Ir3Si (I4/mcm), Rh substituting for Ir (13-fold site), 16.7% Rh by HISS -> density of states within about 0.4 eV of the Fermi energy 0.370 states/eV per atom
Nb3Co (Pm-3n) by DFT (PBEsol) -> density of states within about 0.4 eV of the Fermi energy 1.045 states/eV per atom
CsCl-type AlY by vdW-DF2 -> density of states within about 0.4 eV of the Fermi energy 0.494 states/eV per atom
LaB2C (R-3m, no. 166) by DFT (PBEsol) -> density of states within about 0.4 eV of the Fermi energy 0.303 states/eV per atom
Sc2Ir (Fd-3m) by r2SCAN meta-GGA -> density of states within about 0.4 eV of the Fermi energy 0.766 states/eV per atom
Cu3Pd7 (C2/m, no. 12), H_{i} (q = 0), 30-atom cell by HISS -> density of states within about 0.4 eV of the Fermi energy 0.522 states/eV per atom
SnTlFe2O6 (R3, no. 146), Co_{Fe} (site 2 of 2), 1 in 8 by DFT (PBEsol) -> density of states within about 0.4 eV of the Fermi energy 0.517 states/eV per atom, spin polarisation in the vicinity of the Fermi level 10.86 %, M_tot per cell 0.354 Bohr magnetons, largest local magnetic moment (spin contribution) 3.572 Bohr magnetons
Cu2PtMn (I4/mmm, no. 139), Ga_{Cu}, 10% Ga by DFT (PBEsol) -> density of states within about 0.4 eV of the Fermi energy 0.406 states/eV per atom, spin polarisation in the vicinity of the Fermi level -16.94 %, M_tot per cell 20.12 Bohr magnetons, largest local magnetic moment (spin contribution) 3.662 Bohr magnetons